Computed values

Compound & Symmetry & System & Method & Remark & Result \\
\hline
orthorhombic Zr$_{2}$TiCo$_{3}$Cu$_{6}$ & Fmmm, No. 69 & +1.6% biaxial strain parallel to (001) & HSE06 & - & density of states within about 0.4 eV of the Fermi energy 0.245 states/eV per atom; ΔE vs. the undeformed cell 4.837 meV/atom; average in-plane stress (tensile positive) 3.548 GPa \\
ZrTiMn2Co2 & P-4m2 & - & LDA & - & density of states within about 0.4 eV of the Fermi energy 1.411 states/eV per atom; spin polarization ratio near the Fermi energy -2.71 %; largest single-site spin moment (m$_{max}$) 0.384 μ_B \\
Nb2Pt3S4Se6 & P3m1 & on the lattice of V2Pt3S4Se6 & r2SCAN+D3(BJ) & - & density of states within about 0.4 eV of the Fermi energy 0.371 states/eV per atom \\
Ru2ZnGa & I4/mmm & on the lattice of Fe2ZnGa & PBEsol & - & density of states within about 0.4 eV of the Fermi energy 0.865 states/eV per atom \\
tetragonal BiO$_{2}$ & P4$_{2}$/mnm, No. 136 & Imma input geometry & optB88-vdW & - & density of states within about 0.4 eV of the Fermi energy 0.385 states/eV per atom; energy relative to the rutile phase -0.35 meV/atom \\
trigonal Mg$_{3}$Au$_{2}$Hg$_{2}$Sb$_{4}$ & P$\bar{3}$m1, No. 164 & - & LDA & doubtful: the average over energy may be far from the value at the Fermi level itself, and can even change the other way & density of states within about 0.4 eV of the Fermi energy 0.337 states/eV per atom \\
tetragonal W$_{2}$Fe$_{6}$SiGe$_{3}$ & I4mm, No. 107 & -1.2% biaxial strain parallel to (001) & PBEsol & - & density of states within about 0.4 eV of the Fermi energy 0.691 states/eV per atom; ΔE vs. the undeformed cell 4.665 meV/atom; average in-plane stress (tensile positive) -5.141 GPa \\
rhombohedral Pt$_{3}$AuSn$_{8}$ & R$\bar{3}$, No. 148 & - & mBEEF & - & density of states within about 0.4 eV of the Fermi energy 0.478 states/eV per atom \\
monoclinic Rh$_{2}$Pt$_{4}$In$_{7}$Sn & Pm, No. 6 & - & HSE06 & - & density of states within about 0.4 eV of the Fermi energy 0.393 states/eV per atom \\
rhombohedral In$_{2}$Ge$_{3}$S$_{3}$Te$_{3}$ & R3m, No. 160 & - & MS1 & - & density of states within about 0.4 eV of the Fermi energy 0.216 states/eV per atom \\
orthorhombic NiPdPb$_{2}$O$_{8}$ & Imm2, No. 44 & - & TM & doubtful: the average over energy may be far from the value at the Fermi level itself, and can even change the other way & density of states within about 0.4 eV of the Fermi energy 0.388 states/eV per atom \\
CrWCo10 & Cm & - & mBEEF & doubtful & density of states within about 0.4 eV of the Fermi energy 0.913 states/eV per atom; spin polarization ratio near the Fermi energy -42.08 %; largest single-site spin moment (m$_{max}$) 2.218 μ_B \\
tetragonal Y$_{4}$RuNi$_{3}$ & P4/mmm, No. 123 & - & PBEsol & - & density of states within about 0.4 eV of the Fermi energy 0.566 states/eV per atom \\
trigonal HfVPb$_{3}$S$_{10}$ & P3m1, No. 156 & - & LDA & - & density of states within about 0.4 eV of the Fermi energy 0.313 states/eV per atom; spin polarization ratio near the Fermi energy 53.73 %; largest single-site spin moment (m$_{max}$) 1.329 μ_B \\
trigonal AgNi$_{3}$Cu$_{2}$ & P$\bar{3}$m1, No. 164 & - & PBEsol & - & density of states within about 0.4 eV of the Fermi energy 1.259 states/eV per atom; spin polarization ratio near the Fermi energy -22.93 %; isotropic shear modulus μ (Hill approximation) 68.94 GPa; VRH Young's modulus 184.0 GPa; second-order elastic constant C$_{11}$ 302.0 GPa; second-order elastic constant C$_{12}$ 133.2 GPa \\
ZrSeTe & P-1 & on the lattice of ReSeTe & r2SCAN+D3(BJ) & - & density of states within about 0.4 eV of the Fermi energy 0.363 states/eV per atom \\